Simulation summary

compound, symmetry, system, method, surface energy γ [J/m²]
(110) YScInAl surface, "F4̄3m, #216", 10.0-Å-thick slab, PBEsol, 1.15